Calculated properties

When diffusion of interstitial Re in orthorhombic Ni2Si (space group Pnma) (short axis b, intermediate axis a, long axis c) is calculated with r²SCAN, the QB(Re, TS) from Bader charge analysis is -0.46 e, the magnetic moment of Re at the transition state is 0 μ_B, the relaxation volume at the saddle point is 27.2 Å3, the nearest rhenium-nickel distance at the transition state is 2.25 angstrom and the nearest rhenium-silicon distance at the transition state is 2.26 angstrom.

When a defect pair of a P-for-S substitution and a Re-for-Mo substitution (PS–ReMo) in 2H-MoS2 (space group P63/mmc) (2H polytype, at the measured lattice, charge 0, atom: Re with 5 S at 2.37 to 2.39 Å and 1 P at 2.42 Å, part of the defect) is calculated with r²SCAN, the QTAIM atomic charge of Re in the ground state is 0.80 e.